compound	space group	method	net magnetic moment [μB/atom]
Ca2Ag3VO6	Fddd	r2SCAN	0.00